{"compound": "amorphous InGaZnO4", "system": "O atom (bonded to 2 In and 2 Zn; 3.92 Å from the defect) at interstitial H (charge -1; as a hydroxyl; nearest metals Zn at 2.4 Å, Ga at 2.5 Å, Ga at 2.5 Å, In at 2.7 Å and Zn at 3.2 Å)", "method": "LAK on r²SCAN geometries", "remark": "such values missed their lab check; a learned potential made the glass; metals trap two of the electrons, and in HSE06 such forms are almost never as stable as charge +1; includes a lasting rearrangement of the glass", "¹⁷O quadrupolar coupling constant C_Q [MHz]": 1.52}